When the reaction N-H* + MoCl5 → N-MoCl4* + HCl at a full inhibitor layer of acetic acid (bound by AcOH + NH2* → C2H3O2* + NH3; 4.3 per nm²), less one molecule per cell, on amorphous Si3N4 film surface with NH2 and NH site densities of 4.3 and 4.3 nm⁻², respectively (A = 1.16 nm², P = 10 Pa) is calculated with transition-state theory on r2SCAN+rVV10 (remark: not checked against measurements; a higher saddle may lie on the way; from a constrained structure, not a true saddle; its edge-sharing tetrahedra may be unusually reactive; one patch of a glass that a learned potential made; the slab has a lower form; with estimated vibrations), the Arrhenius activation energy at 400 °C, relative to the adsorbed state is 0.44 eV, the log10 of the prefactor of the reaction from the adsorbed state in s⁻¹ at 400 °C is 13.2, the log10(k/s⁻¹) from the adsorbed state at 400 °C is 9.9 and the decadic logarithm of the reaction probability per incident molecule at 400 °C is -0.2.